{"formula": "BeAl3As3Se", "sg": "Pmn21, No. 31", "xc": "HSEsol, of the electrons alone, at long wavelengths", "Δn": 0.055, "refr. index": 2.769}
{"formula": "Pb3Se2S", "sg": "P-3m1, No. 164", "xc": "r2SCAN+rVV10", "D_calc [g/cm^3]": 8.02, "formation energy with respect to competing phases [meV/atom]": 3, "atomization energy per atom [eV atom⁻¹]": 3.63}
{"formula": "Ba3Gd4O9", "sg": "R32", "xc": "r2SCAN meta-GGA", "volume [Å³ per atom]": 17.7}
{"formula": "Bi2O2Se", "sg": "I4/mmm, No. 139", "xc": "HSE06 hybrid DFT", "calculated lowest direct bandgap [eV]": 2.13}
{"formula": "ordered Sn0.75Ge0.25Te", "sg": "R3m, No. 160", "case": "temperature: 300", "xc": "r2SCAN meta-GGA", "LTC in the direction of easiest heat flow at 300 K from the phonon Boltzmann equation at the r2SCAN level [W/m·K]": 1.16, "isotropic average of the lattice thermal conductivity tensor at 300 K without isotopic disorder (phonon Boltzmann equation, r2SCAN meta-GGA) [W/m·K]": 1.03, "four-phonon scattering fraction for heat-carrying modes at 300 K from the Boltzmann transport equation with r2SCAN [%]": 17.6, "MFP below which phonons contribute 50% of κ_lat at 300 K (r²SCAN, BTE) [nm]": 4.7, "κL along a at 300 K (BTE, r2SCAN) [W/m·K]": 1.16, "b-axis κl at T = 300 K obtained by solving the BTE with the r²SCAN functional [W/m·K]": 1.16}
{"formula": "PtTiO4", "sg": "I41md, No. 109", "xc": "r2SCAN meta-GGA", "K0 [GPa]": 247}
{"formula": "Ti2W3Re2Os", "sg": "R-3m, No. 166", "xc": "r2SCAN meta-GGA", "volume [Å³ per atom]": 15.2}
{"formula": "SrSnSe2", "sg": "R-3m, No. 166", "xc": "r2SCAN+rVV10, without spin-orbit coupling, averaged at 300 K", "⟨mh*⟩ [m₀]": 0.39}
{"formula": "Ni11GaGe6O24", "sg": "P-3m1, No. 164", "case": "(10-10)-oriented surface", "xc": "r2SCAN meta-GGA", "E_surf [J/m2]": 1.34}
{"formula": "CaTc2Ge2", "sg": "Imma, No. 74", "xc": "r2SCAN meta-GGA", "D_calc [g/cm^3]": 6.73, "formation energy with respect to competing phases [meV/atom]": 21, "atomization energy per atom [eV atom⁻¹]": 4.85, "electronic DOS g(EF) [per eV per atom]": 0.43}
{"formula": "MgPd3O6", "sg": "Cmmm, No. 65", "case": "temperature: 300", "xc": "Boltzmann equation in PET-MAD, on a structure that the potential relaxed and DFT didn't", "MLIP-BTE ⟨κ_lat⟩ at 300 K [W/m·K]": 18.31, "lattice thermal conductivity along the most conductive direction at 300 K from the Boltzmann transport equation with a machine-learned potential [W/m·K]": 23.28, "lattice thermal conductivity along the least conductive direction at 300 K (BTE, machine-learned potential) [W/m·K]": 12.90, "κL,max/κL,min at 300 K (MLIP, BTE)": 1.80, "mean phonon thermal conductivity κph at 300 K for isotopically pure material (Boltzmann transport, machine-learned force field) [W/m·K]": 18.86, "phonon ⟨Γ/ω⟩ at 300 K (MLIP, BTE) [%]": 1.87}
{"formula": "ordered Ba0.5Ca0.5N2", "sg": "C2/m, No. 12", "case": "(112)-oriented surface", "xc": "r2SCAN meta-GGA", "E_surf [J/m2]": 0.62}
{"formula": "Ca2Lu2TaN5", "sg": "C2, No. 5", "case": "(010)-oriented surface", "xc": "r2SCAN meta-GGA", "remark": "may be polar", "E_surf [J/m2]": 1.24}
{"formula": "RuPoSe", "sg": "Pca21", "xc": "optB86b-vdW", "net magnetic moment μ [μB/atom]": 0.00}
{"formula": "CaHf3Pt3CuSn3Sb", "sg": "R3m, No. 160", "case": "temperature: 300", "xc": "HSE06 hybrid DFT", "HSE06 BTE lattice thermal conductivity κL in the best-conducting direction at 300 K [W/m·K]": 8.07, "HSE06-BTE average κ_lat at 300 K with no isotope scattering [W/m·K]": 6.37, "fraction of the scattering of heat-carrying phonons arising from four-phonon (4ph) processes in an HSE06 Boltzmann transport calculation at 300 K [%]": 4.5, "κ-weighted median phonon MFP (HSE06, BTE, 300 K) [nm]": 34.6, "HSE06 lattice thermal conductivity in the a direction at 300 K from the phonon BTE [W/m·K]": 8.07, "lattice thermal conductivity along the b axis at 300 K from the Boltzmann transport equation with HSE06 [W/m·K]": 8.07}
{"formula": "Y3SiSe2", "sg": "Immm, No. 71", "xc": "phonons alone in r2SCAN, at 300 K", "electronic mean free path ℓ at T = 300 K calculated with r²SCAN [nm]": 11.9}